Computed values

Compound; Symmetry; Functional; Mean distance from the Cs site to its 9 nearest neighbours [Å]
ClCsO3; P2_1/m; DFT-HSE06; 3.273